Calculated properties

formula & symmetry & method & volume-normalized absorption cross section of a small nanosphere in water (400–700 nm) [μm²/μm³] & volume-normalized absorption cross section of a small nanosphere in water (700–1350 nm) [μm²/μm³] \\
\hline
Eu1 Sn1 & Cmcm & DFT (r2SCAN) & 11 & 6.3 \\